{"formula": "diamond-cubic Ge", "sg": "Fd-3m", "case": "Sn on Ge's site next to interstitial Li, at the measured lattice, charge +1, C2v symmetry", "xc": "DFT-r2SCAN", "average distance between the defect Li and its 4 neighbouring Ge atoms in a supercell of 64 lattice sites sampled at a single k-point [Å]": 2.546, "net spin magnetic moment [μB]": 0}